Calculated properties

bare TiN(100) surface, dicarbonyl(methylcyclopentadienyl)(nitrosyl)molybdenum adsorbed on a full inhibitor layer of butanethiol (bound by BuSH → C4H9S* + ½ H2; 5.6 per nm²), supercell area of 1.78 nm² by rev-vdW-DF2//r2SCAN+rVV10 (remark: not checked against measurements; the reference layer relaxed to a lower form) -> molecular adsorption energy, E(surface + molecule) − E(surface) − E(molecule) -0.38 eV
amorphous HfO$_2$ surface bearing 6.7 OH groups per nm², reaction GeCl4 → GeCl3* + Cl*, supercell area of 1.19 nm² by r2SCAN+rVV10 (remark: one patch of a glass that a learned potential made) -> d$_{TS}$(Ge–O) of the bond formed in the reaction 1.85 Å, d$_{TS}$(Cl–Hf) of the bond formed in the reaction 2.96 Å, d$_{TS}$(Ge–Cl) of the bond cleaved in the reaction 3.16 Å, lower limit on the imaginary-mode wavenumber at the TS 84 cm^-1
bare Ru(0001), reaction Hf(NMe2)4 → C8H23HfN4* + H* (by C-H scission; Hf(NMe2)4 = tetrakis(dimethylamido)hafnium) at a full inhibitor layer of benzenethiol (bound by PhSH → C6H5S* + ½ H2; 1.9 per nm²), less one molecule per cell,, 1.57 nm² cell by r2SCAN+rVV10 -> Bader net atomic charge of the reacting Ru at the saddle point 0.07 e, Bader net atomic charge of the reacting C at the saddle point 0.22 e, Bader net atomic charge of the reacting H at the saddle point -0.03 e
amorphous SiO$_2$ surface bearing 4.1 OH groups per nm², bis(ethylcyclopentadienyl)ruthenium adsorbed on a full inhibitor layer of (dimethylamino)dimethyl(3,3,3-trifluoropropyl)silane (bound by SiMe2(C2H4CF3)(NMe2) + H* → SiC5H10F3* + C2H7N; 2.1 per nm²), supercell area of 1.45 nm² by optB88-vdW//r2SCAN+rVV10 (remark: not checked against measurements; one patch of a glass that a learned potential made; the slab has a lower form) -> molecular adsorption energy, E(surface + molecule) − E(surface) − E(molecule) -1.09 eV
W (110), bare, isopropoxodimethylaluminium adsorbed on a full inhibitor layer of butanethiol (bound by BuSH → C4H9S* + ½ H2; 6.1 per nm²), less one molecule per cell,, supercell area of 1.48 nm² by optB88-vdW//r2SCAN+rVV10 (remark: not checked against measurements; the reference layer relaxed to a lower form) -> molecular adsorption energy, E(surface + molecule) − E(surface) − E(molecule) -0.75 eV
Cu (111), bare, reaction [C4H9S]* + Si(OH)(OtBu)3 → OH* + [C4H9S]Si(OtBu)3 (Si(OH)(OtBu)3 = tris(tert-butoxy)(hydroxy)silane) at a full inhibitor layer of butanethiol (bound by BuSH → C4H9S* + ½ H2; 6.1 per nm²), less one molecule per cell,, supercell area of 1.48 nm² by r2SCAN+rVV10 (remark: not checked against measurements; a surface atom is drawn up, over an unknown barrier; an inhibitor lifts off the surface, over an unknown barrier; from a constrained structure, not a true saddle) -> ΔE‡ relative to the separated reactants 3.51 eV, reaction barrier from the adsorbed state 4.14 eV